Formula	Symmetry	System	Functional	Calculated band gap [eV]
monoclinic Sc2CrF8 (110) surface	C2/m	t_film = 10.2 Å	HISS	5.30